Calculated properties

Within r2SCAN meta-GGA, InGa15As16 [P3m1] is found to have an elastic shear modulus of 45 GPa and a Young's modulus (Y) of 112 GPa.
In the lab, InSb (cubic -43m, F-43m) shows a density of 5770 kg/m³. In the lab, InSb (zincblende, F-43m) shows a cohesive energy of 128 kcal/mol. Within r²SCAN+rVV10, InSb [P-3m1] is found to have a D_calc of 5.61 g/cm³, a cohesive energy (E_coh) of 2.87 eV atom⁻¹ and an electronic density of states at the Fermi level N(EF) of 0.031 per eV per atom.
Within DD-r²SCANH with spin-orbit coupling, Ba4Sc7HfZr4AsS23 [P1] is found to have a calculated bandgap energy of 2.28 eV.
Within HSEsol, KBiO3 [R-3] is found to have an enthalpy of formation of -1.17 eV atom⁻¹.
the (013) Zr2GaSi3 surface [Amm2] was studied in r2SCAN meta-GGA, where its surface energy per unit area equals 1.70 J m-2.
Na2Li2ZnTeO6 [Fddd] was studied in HSE06 hybrid DFT, where its calculated minimum direct energy gap equals 3.97 eV, its D_calc equals 4.37 g/cm³ and its formation energy with respect to competing phases equals 38 meV/atom.
CsRb(SH)(SeH) [P21] was studied in derived from HSE06, and from the study of self-trapping (r²SCAN+rVV10, with the carrier's self-interaction removed), with any spin-orbit correction, where its calculated separation of the self-trapped hole level from the CBM (any SOC correction included in the gap) equals 1.72 eV.
Within r²SCAN+rVV10, Zn5Ga10Se12S8 [I-42m] is found to have a bulk elastic modulus of 52 GPa.
Within r2SCAN meta-GGA, Zn19Ge(CN2)20 [P1] is found to have a D_calc of 3.36 g/cm³, a formation energy with respect to competing phases of 30 meV/atom and a cohesive energy (E_coh) of 4.82 eV atom⁻¹.
ordered Ba0.2Ca0.8Te [C2/m] was studied in r²SCAN+rVV10, where its bulk elastic modulus equals 39 GPa.
ScZrNbAl3 [R3m] was studied in a learned potential, on a structure that the potential relaxed and DFT didn't, where its mean atomic volume of the structure optimised with a machine-learned potential and not with DFT equals 18.63 Å^3/atom, its MLIP formation energy (MLIP-relaxed structure, no DFT relaxation) equals -0.434 eV atom⁻¹ and its energy relative to competing phases from a machine-learning potential, on a geometry optimized with the potential but not with DFT equals 30 meV/atom.
Within r²SCAN+rVV10, Sr4Te3 [R-3m] is found to have a volume per atom of 41.1 Å^3/atom.
Zn8Ga4TaSb3N16 [P-4] was studied in r2SCAN meta-GGA, where its magnetization M equals 0.00 μ_B/atom.
Within r2SCAN meta-GGA, the (0001) V2Ag2C surface [P-3m1] (slab: large) is found to have an Ead of O using r²SCAN of 1.70 eV.
Within r2SCAN meta-GGA, Sr2PtO4 [I4_1/acd] is found to have an elastic shear modulus of 29 GPa and a Young's modulus (Y) of 82 GPa.
Within r²SCAN+rVV10, BaSrBe4N4 [P4/nbm] is found to have a calculated bandgap energy of 1.87 eV.